{"formula": "InGa3O6", "sg": "Cm", "xc": "r2SCAN", "density ρ [g/cm^3]": 6.12, "energy above the lowest-energy combination of other phases [meV per atom]": 23, "cohesive energy [eV/atom]": 4.80}